Compound  Space group  System  Theory  Remark  Result  observed
clean (100) surface of MgO  -  C atom (bonded to 3 H and C; one of 4 alike) of intact adsorbed Zr(NEtMe)4, 0.71 nm⁻² coverage  r2SCAN on r2SCAN+rVV10 geometries  -  initial-state Bader charge of C (no core hole) 0.02 e; QTAIM charge of C in the presence of the core hole, including the hole's charge -1.10 e; Bader electrons gained by the adsorbate upon core-hole creation (overestimates the charge transfer) 0.11; difference between the highest and lowest initial-state C 1s shifts of like atoms 0.32 eV  -
Co2Al5  P63/mmc  -  r2SCAN+rVV10//rev-vdW-DF2  -  E_form -0.41 eV atom⁻¹  formation enthalpy = -70 kcal/mol (hexagonal)
isolated Cu adatom on one pseudomorphic Cu layer grown on Rh(111)  -  -  transition-state theory on PBEsol  not checked against measurements; the added element's arrangement is assumed  adatom hop rate per path along the easy diffusion direction at 25 °C 8e+10 s⁻¹  -
amorphous 1:1:4 indium-gallium-zinc oxide  -  Zn atom (bonded to 5 O; 2.80 Å from the defect) at interstitial H (charge -1; as a hydroxyl; nearest metals Ga at 2.5 Å, In at 2.5 Å, In at 2.6 Å, In at 2.7 Å and Zn at 2.8 Å)  HSE06 on r2SCAN geometries  such values missed their lab check; a learned potential made the glass; it may ionize in a larger cell; metals trap two of the electrons, and in HSE06 such forms are almost never as stable as charge +1; includes a lasting rearrangement of the glass  ⁶⁷Zn quadrupolar coupling constant C_Q 9.1 MHz  -
P4mm BaTiO3(001) ferroelectric capacitor with SrO-terminated SrRuO3(001) top and bottom electrodes in short circuit  -  t_FE = 13 cation layers, TiO2-terminated, cubic perovskite SrRuO3 strained to the FE lattice, sharp interfaces, single domain  PBEsol with a finer k-mesh on r2SCAN+rVV10 geometries  the same calculation in HSE06 missed its lab check; a band edge may be pinned at the Fermi level  electron barrier Φ_e at the interface with negative bound polarization charge 0.78 eV; electron SBH at the interface on the head side of the polarization vector 0.28 eV; p-type Schottky barrier with polarisation pointing away from the interface 1.02 eV; hole Schottky barrier height with polarization pointing toward the interface 1.51 eV  -
gaseous MgCp(OEt)  -  -  PBE0-D3(BJ)  -  dipole moment 1.25 D; highest occupied molecular orbital eigenvalue, ε_HOMO -6.66 eV; calculated HOMO–LUMO gap 6.13 eV; ZPVE 402.8 kJ mol⁻¹; standard entropy S° at 298 K 420 J/(mol K); harmonic frequency of the mode with the highest IR intensity 1276 cm^-1  -
m-ZrO2  -  H interstitial next to a Cl atom occupying an O lattice site, ground-state configuration in each charge state  HSE06  the supercell may bias an open shell's anisotropy; not checked against measurements  formation energy change ΔE_form at the VBM for defect charge -1 and a -1.5% hydrostatic change in cell volume 147 meV; formation energy change ΔE_form at the VBM for defect charge -1 and a +1.5% hydrostatic change in cell volume -133 meV; formation energy at -2% (001) biaxial strain relative to the unstrained crystal, charge state -1, Fermi level at the valence band maximum 608 meV; formation energy at +2% (001) biaxial strain relative to the unstrained crystal, charge state -1, Fermi level at the valence band maximum -487 meV; ΔE_f (q = -1, E_F = E_VBM) at -1% strain under uniaxial stress along [100] 76 meV; ΔE_f (q = -1, E_F = E_VBM) at +1% strain under uniaxial stress along [100] -81 meV  -
reaction Ir(acac)3* → Ir(CH3C(O)CC(CH3)O)(acac)2* + H* on Ir(111) precovered with 11.2 Al per nm²  -  1.61 nm² cell, acac: acetylacetonate  optB88-vdW//rev-vdW-DF2  the same calculation in rev-vdW-DF2 missed its lab check on clean surfaces' barriers; the surface itself rearranges; the layer rearranges into a higher form than its reference, and a lower one may exist; the search may have missed a lower arrangement of the layer  transition-state energy relative to the gas-phase reactant -2.52 eV; transition-state destabilization relative to the clean surface, both energies referenced to the gas (positive = less stable) -0.87 eV  -